Calculated properties

[transition-state theory on optB88-vdW//r2SCAN+rVV10] SiO2 (amorphous, dried, strained exposed Si, 1.4 free OH/nm²), reaction SiH3Me → SiH2Me* + H* (opening one of the surface's Si-O bonds; SiH3Me = methylsilane), in-plane cell area 1.45 nm², pressure of the gas 10 Pa (remark: r2SCAN+rVV10 missed its lab check on sticking probabilities; one patch of a glass that a learned potential made; the product can fall back, so it assumes a further step that takes 1 s; the slab has a lower form): log10 of the net rate per site in s⁻¹ at 150 °C, ignoring competing reactions = 1.3, log10 of the net rate per site in s⁻¹ at 250 °C, ignoring competing reactions = 1.0, log10 of the net rate per site in s⁻¹ at 350 °C, ignoring competing reactions = 0.4, log10 of the net rate per site in s⁻¹ at 450 °C, ignoring competing reactions = -1.2
[r2SCAN] amorphous InGaZnO4, O atom (bonded to 1 Ga and 2 Zn; to 1 Ga and 3 Zn without the defect; 2.48 Å from the defect) at an O vacancy (charge +2; the missing O was bonded to 1 In, 2 Ga and 1 Zn; nearest metals In at 2.3 Å, Zn at 2.3 Å, Ga at 2.4 Å, Ga at 2.7 Å and Ga at 2.9 Å) (remark: such values missed their lab check; a learned potential made the glass; includes a lasting rearrangement of the glass; the sign means little, as η is near 1): ¹⁷O quadrupolar coupling constant C_Q = -3.26 MHz, asymmetry ηQ of the quadrupole coupling tensor = 0.99
[PBEsol ΔSCF on r2SCAN+rVV10 geometries] clean Ru(0001) surface, surface Ru atom (bonded to 9 Ru, and to O of the adsorbate; 0.1 Å above the adsorbate-free surface's top heavy atom) beside intact adsorbed acetic acid, coverage 0.99 × 10¹⁴ cm⁻²: binding energy of the Ru 3d5/2 photoemission line (zero at the Fermi level, calibrated using one measured line) = 279.89 eV, ruthenium 3d5/2 core-electron binding energy shift (ΔCEBE) from the same level in the substrate = -0.10 eV
[r2SCAN+rVV10] otherwise H-passivated Si(001)-(2×1) surface, band of the bend of SiH bonded to Cl and two Si (mixed with the wag of SiH2 bonded to two Si; the lower in wavenumber of 2 such; one mode per cell) at the reacting site before the step Cl* + H* → HCl(g) (with one atom from each of two neighbouring top atoms that aren't dimerised (SiH-Cl and SiH-H); each site atom also has an outer H), lateral cell size 2.4 nm²: harmonic wavenumber = 648 cm-1, ω_harm (D in place of H) = 483 cm-1